amorphous In-Ga oxide (In:Ga = 1:2), Ga atom (bonded to 6 O at 1.94 to 2.08 Å), defect-free, quenched sample 3 | r²SCAN with semicore states (remark: such values missed their lab check; a learned potential made the glass) | ⁷¹Ga quadrupole coupling constant (C_Q) 10.0 MHz
glassy Ga2O3, Ga atom (bonded to 5 O; 3.78 Å from the defect) at an O vacancy (charge +2; the missing O was bonded to 3 Ga; nearest metals Ga at 1.7 Å, Ga at 2.1 Å, Ga at 2.8 Å, Ga at 3.1 Å and Ga at 3.6 Å) | HSE06 on r²SCAN geometries (remark: such values missed their lab check; a learned potential made the glass; includes a lasting rearrangement of the glass) | ⁷¹Ga quadrupole coupling constant (C_Q) -19.6 MHz
amorphous In-Ga oxide (In:Ga = 1:5), Ga atom (bonded to 5 O; 3.98 Å from the defect) at an O vacancy (charge +2; the missing O was bonded to 1 In and 2 Ga; nearest metals Ga at 2.2 Å, Ga at 2.4 Å, Ga at 2.8 Å, Ga at 2.8 Å and In at 2.9 Å) | r2SCAN (remark: such values missed their lab check; a learned potential made the glass) | ⁷¹Ga quadrupole coupling constant (C_Q) -19.1 MHz | EFG asymmetry parameter η 0.47
amorphous oxide of Ga and Zn in the atomic ratio 2:1, Ga atom (neighbours O at 1.87, 1.92, 1.96 and 2.08 Å; H at 1.61 Å; nearest metal Zn at 2.86 Å; 1.61 Å from the defect) at an O vacancy with one H 2.5 Å away (charge -1; as H on metal; the missing O was bonded to 2 Ga and 2 Zn; the metals nearest to the vacant site are Zn at 1.6 Å, Ga at 2.1 Å, Ga at 2.2 Å, Zn at 2.4 Å and Ga at 3.6 Å) | HSE06 on r²SCAN geometries (remark: such values missed their lab check; a learned potential made the glass; metals trap two of the electrons) | ⁷¹Ga quadrupole coupling constant (C_Q) -21.9 MHz | EFG asymmetry parameter η 0.76
amorphous In-Ga-Zn oxide (In:Ga:Zn = 4:1:1), Ga atom (bonded to 4 O; 2.35 Å from the defect) at an O vacancy holding two H (charge 0; as two H on metals; the missing O was bonded to 4 In; nearest metals In at 2.1 Å, In at 2.2 Å, In at 2.3 Å, In at 2.4 Å and Ga at 3.2 Å) | HSE06 on r²SCAN geometries (remark: such values missed their lab check; a learned potential made the glass) | ⁷¹Ga quadrupole coupling constant (C_Q) 14.8 MHz
amorphous oxide of Ga and Zn in the atomic ratio 5:1, Ga atom (bonded to 4 O at 1.83 to 1.90 Å), quenched sample no. 5, free of defects | r²SCAN with semicore states (remark: such values missed their lab check; a learned potential made the glass; the sign means little, as η is near 1) | ⁷¹Ga quadrupole coupling constant (C_Q) -19.9 MHz
amorphous mixed oxide of indium, gallium and zinc in the atomic proportions 1:4:1, Ga atom (bonded to 5 O; 3.44 Å from the defect) at an O vacancy holding one H (charge +1; as H on metal; the missing O was bonded to 1 In and 2 Ga; nearest metals Ga at 2.1 Å, In at 2.5 Å, Ga at 2.6 Å, Ga at 3.2 Å and Ga at 3.4 Å) | r2SCAN (remark: such values missed their lab check; a learned potential made the glass; the sign means little, as η is near 1) | ⁷¹Ga quadrupole coupling constant (C_Q) -15.2 MHz | EFG asymmetry parameter η 0.91
a-InGaZnO4 cooled at a rate of 3 × 10¹² K/s, Ga atom (with a share of the trapped electrons; neighbours O at 1.91, 1.93 and 1.97 Å; nearest metal Zn at 2.42 Å; 3.77 Å from the defect) at interstitial H (charge -1; as a hydroxyl; nearest metals Zn at 2.5 Å, In at 2.6 Å, In at 2.7 Å, In at 2.7 Å and In at 2.7 Å) | r2SCAN (remark: such values missed their lab check; a learned potential made the glass; metals trap two of the electrons, and in HSE06 such forms are almost never as stable as charge +1; includes a lasting rearrangement of the glass) | ⁷¹Ga quadrupole coupling constant (C_Q) -23.7 MHz | EFG asymmetry parameter η 0.66
amorphous In-Ga-Zn oxide (In:Ga:Zn = 1:1:2), Ga atom (bonded to 4 O; 3.98 Å from the defect) at an O vacancy holding one H (charge +1; as H on metal; the missing O was bonded to 1 In and 2 Zn; nearest metals Zn at 1.9 Å, Zn at 1.9 Å, In at 2.8 Å, Ga at 3.2 Å and Ga at 3.4 Å) | HSE06 on r²SCAN geometries (remark: such values missed their lab check; a learned potential made the glass) | ⁷¹Ga quadrupole coupling constant (C_Q) 12.5 MHz
amorphous mixed oxide of indium, gallium and zinc in the atomic proportions 1:2:1, Ga atom (bonded to 4 O at 1.83 to 1.85 Å), quenched sample no. 5, free of defects | r²SCAN with semicore states (remark: such values missed their lab check; a learned potential made the glass; the sign means little, as η is near 1) | ⁷¹Ga quadrupole coupling constant (C_Q) 13.1 MHz
amorphous mixed oxide of indium, gallium and zinc in the atomic proportions 2:1:3, Ga atom (bonded to 4 O; 2.98 Å from the defect) at interstitial H (charge +1; as a hydroxyl; nearest metals Zn at 2.4 Å, In at 2.5 Å, Zn at 2.7 Å, In at 2.7 Å and Ga at 3.0 Å) | LAK on r²SCAN geometries (remark: such values missed their lab check; a learned potential made the glass; includes a lasting rearrangement of the glass) | ⁷¹Ga quadrupole coupling constant (C_Q) -9.7 MHz
amorphous In-Ga-Zn oxide (In:Ga:Zn = 3:2:1), Ga atom (bonded to 4 O at 1.83 to 1.88 Å) (the lower in coupling of 2 such), defect-free, quenched sample 3 | r²SCAN with semicore states (remark: such values missed their lab check; a learned potential made the glass) | ⁷¹Ga quadrupole coupling constant (C_Q) 16.8 MHz
amorphous Ga-Zn oxide (Ga:Zn = 1:1), Ga atom (bonded to 4 O; 2.68 Å from the defect) at an O vacancy holding one H (charge +1; as H on metal; the missing O was bonded to 2 Ga and 1 Zn; nearest metals Ga at 1.8 Å, Ga at 2.7 Å, Zn at 3.0 Å, Zn at 3.5 Å and Ga at 3.6 Å) | LAK on r²SCAN geometries (remark: such values missed their lab check; a learned potential made the glass) | ⁷¹Ga quadrupole coupling constant (C_Q) 33.2 MHz
amorphous oxide of In and Ga in the atomic ratio 1:1, Ga atom (bonded to 4 O; 3.77 Å from the defect) at an O vacancy (charge 0; the missing O was bonded to 1 In and 2 Ga; nearest metals In at 1.3 Å, Ga at 1.6 Å, In at 3.5 Å, Ga at 3.5 Å and Ga at 3.5 Å) | HSE06 on r²SCAN geometries (remark: such values missed their lab check; a learned potential made the glass; includes a lasting rearrangement of the glass) | ⁷¹Ga quadrupole coupling constant (C_Q) 9.8 MHz
amorphous oxide of In and Ga in the atomic ratio 2:1, Ga atom (bonded to 4 O; to 5 O without the defect; 3.99 Å from the defect) at an O vacancy holding one H (charge -1; as H on metal; the missing O was bonded to 1 In and 2 Ga; nearest metals Ga at 1.7 Å, Ga at 1.9 Å, In at 1.9 Å, In at 3.2 Å and In at 3.3 Å) | r2SCAN (remark: such values missed their lab check; a learned potential made the glass; it may ionize in a larger cell; metals trap two of the electrons, and in HSE06 such forms are almost never as stable as charge +1) | ⁷¹Ga quadrupole coupling constant (C_Q) -15.3 MHz | EFG asymmetry parameter η 0.49
amorphous In-Ga-Zn oxide (In:Ga:Zn = 2:3:1), Ga atom (with a share of the trapped electrons; neighbours O at 1.87, 1.92 and 1.96 Å; nearest metal In at 3.07 Å; 1.59 Å from the defect) at an O vacancy (charge 0; the missing O was bonded to 2 In and 2 Ga; nearest metals Ga at 1.6 Å, In at 2.0 Å, In at 2.2 Å, Ga at 2.2 Å and Zn at 3.5 Å) | LAK on r²SCAN geometries (remark: such values missed their lab check; a learned potential made the glass) | ⁷¹Ga quadrupole coupling constant (C_Q) 8.3 MHz | EFG asymmetry parameter η 0.74